First-principles data

1. CsNpSn₂Br₈ [P1̄]: r²SCAN+rVV10 effective density of states at the valence band edge at 300 K 4.2e+20 cm⁻³, splitting between the top valence band and the next same-spin band 0.07 eV, ΔE to VB top of opposite spin 1.15 eV
2. C₅H₆O₆U [P2₁/c]: r²SCAN+rVV10 effective density of states at the valence band edge at 300 K 1.5e+21 cm⁻³, splitting of the top two valence bands 0.00 eV
3. Ag2PdF7 [C2/c]: r²SCAN effective density of states at the valence band edge at 300 K 3.6e+20 cm⁻³, splitting between the top valence band and the next same-spin band 0.00 eV, ΔE to VB top of opposite spin 0.12 eV
4. Mn4(P4O13)(PO4)(P2O7) [P-1]: r²SCAN+U effective density of states at the valence band edge at 300 K 1.2e+20 cm⁻³, splitting between the top valence band and the next same-spin band 0.11 eV, ΔE to VB top of opposite spin 0.62 eV
5. Ag₂NiFeF₇ [Imma]: r²SCAN+U effective density of states at the valence band edge at 300 K 4.4e+20 cm⁻³, splitting between the top valence band and the next same-spin band 0.00 eV, ΔE to VB top of opposite spin 0.04 eV
6. Rb3KCr2Cl9 [P-3m1]: r²SCAN+U+rVV10 effective density of states at the valence band edge at 300 K 4.7e+19 cm⁻³, splitting between the top valence band and the next same-spin band 1.66 eV, ΔE to VB top of opposite spin 2.11 eV
7. Cd₂Co₃O₈ [P1̄]: r²SCAN+U effective density of states at the valence band edge at 300 K 2e+20 cm⁻³, splitting between the top valence band and the next same-spin band 0.26 eV, ΔE to VB top of opposite spin 0.08 eV
8. Tm₂CuB₄O₁₀ [P2₁/c]: r²SCAN effective density of states at the valence band edge at 300 K 1.2e+21 cm⁻³, splitting between the top valence band and the next same-spin band 0.00 eV, ΔE to VB top of opposite spin 0.35 eV